Computed values

| crystal | space group | functional | result |
|---|---|---|---|
| CuCoAs2O7 | P1, No. 1 | r2SCAN+U | volume per atom 12.0 Å^3/atom |
| Sr2LaRh4Sn3 | P-4m2, No. 115 | r2SCAN | ħω_p 2.40 eV; rms band velocity at the Fermi level 3.33 ×10⁵ m/s; ρ_0 × λ 29.6 ×10⁻¹⁶ Ω m²; smallest principal plasma frequency 0.94 eV; ħω_p (max) 2.87 eV; product of bulk resistivity and mean free path (ρ_0λ) along the optimal axis 20.9 ×10⁻¹⁶ Ω m² |